Computed values

r²SCAN predicts that the Hf-Ni-Pb-Bi compound Hf3Ni3Pb2Bi (Imm2, orthorhombic) has a volume of 19.6 Å³/atom.
GGA-PBE predicts that Cu3Si2S6 (P1, triclinic) (no spin) has a volume of 18.9 Å³/atom.
GGA-PBE gives lithium aluminum hexahydride (Li3AlH6) (R-3, rhombohedral) a magnetic moment of 0.00 μB/atom.
GGA-PBE predicts that LiInO2 (I41/amd) has a density of 5.61 g/cm³, an energy above competing phases of -28 meV/atom and a cohesive energy of 4.24 eV/atom.
r²SCAN predicts that TlSnAs2 (thallium tin arsenide) (P3m1, trigonal) has a bulk modulus of 37 GPa.
r2SCAN+U gives CdMoF6 (cadmium molybdenum fluoride) (R-3, rhombohedral) (remark: the magnetic order is undecided) a largest atomic moment of 1.13 μB, a magnetisation of 0.20 T and a lead of parallel spins over the best other order of 0.0 meV per magnetic atom.
r²SCAN predicts that La2Ni5C3 (P4/mbm) has a magnetic moment of 0.00 μB/atom.
GGA-PBE gives Ca2Zr3Ni5Sb5 (calcium zirconium nickel antimonide) (I-4m2, tetragonal) a magnetic moment of 0.00 μB/atom.
r2SCAN+rVV10 gives TaWTe4 (tantalum tungsten telluride) (C2/m, monoclinic) a magnetic moment of 0.00 μB/atom.
r²SCAN gives GdMoC2 (gadolinium molybdenum carbide) (P63/mmc, hexagonal) a density of 8.70 g/cm³, an energy above competing phases of 93 meV/atom, a cohesive energy of 6.45 eV/atom and a states at Fermi level of 0.31 per eV per atom.
r²SCAN gives the Sc-Pt-Al compound ScPtAl (Pnma, orthorhombic) a volume of 17.5 Å³/atom.
GGA-PBE gives TaVB4 (tantalum vanadium boride) (Immm, orthorhombic) a magnetic moment of 0.00 μB/atom.
r2SCAN+U predicts that MnRuF8 (manganese ruthenium fluoride) (C2221, orthorhombic) (remark: the magnetic order is undecided) has a largest atomic moment of 3.10 μB, a magnetisation of 0.08 T and a lead of parallel spins over the best other order of -36 meV per magnetic atom.
HSE gives Li2ZrS3 (lithium zirconium sulfide) (C2/m, monoclinic) a calculated least direct gap of 2.15 eV.
r2SCAN+U gives MnTc2O4 (manganese technetium oxide) (Fd-3m, cubic) a magnetic moment of 0.14 μB/atom.
r2SCAN+rVV10 predicts that B7O4 (P-3m1, trigonal) has a magnetic moment of 0.00 μB/atom.